| Compound | Space group | System | Method | Remark | γ<sub>surf</sub> [J/m²] |
|---|---|---|---|---|---|
| Ti<sub>2</sub>V<sub>3</sub>N<sub>5</sub> | C2/m | (201) facet | r2SCAN | - | 1.56 |
| Zr<sub>5</sub>C<sub>4</sub>Sb | P6<sub>3</sub>/mmc | (0001) facet, same facet, different termination | r2SCAN | - | 1.49 |
| ordered Nb<sub>3</sub>Mn<sub>3</sub>ZnGe<sub>0.5</sub>Si<sub>1.5</sub> | P-6 | (0001) facet | r2SCAN | - | 2.24 |
| ferroelectric orthorhombic hafnium oxide | - | (111) facet | r2SCAN | - | 1.46 |
| orthorhombic dimanganese boride | - | (113) facet | r2SCAN | - | 2.67 |
| Y<sub>2</sub>Rh<sub>3</sub>AuHg<sub>2</sub> | P-4m2 | (112) facet | r2SCAN+rVV10 | - | 1.39 |
| Tb3SnB | Pm-3m | (100) surface | r2SCAN | - | 1.12 |
| FeBrCl<sub>2</sub> | C2/c | (010) facet | r2SCAN+U+rVV10 | - | 0.11 |
| Ti2InN | P63/mmc | (0001) surface | r2SCAN | - | 1.82 |
| chalcopyrite copper aluminum disulfide | I-42d | (211) facet | r2SCAN | - | 0.75 |
| CsTi<sub>2</sub>BiTe | I4mm | (001) facet | r2SCAN | - | 0.27 |
| Ca2Mg3ZnP4 | P-3m1 | (02-21) surface | r2SCAN | - | 0.63 |
| Be19N12S | P63/mmc | (10-11) surface | r2SCAN | may be polar | 1.97 |
| Ti<sub>9</sub>Co<sub>8</sub>Sn<sub>3</sub>C<sub>6</sub> | P4/mmm | (001) facet | r2SCAN | - | 2.22 |
| Cu4I3Br | I-42m | (110) surface | r2SCAN | - | 0.13 |
| Fe<sub>8</sub>Al | R-3 | (22-43) facet | r2SCAN | - | 2.37 |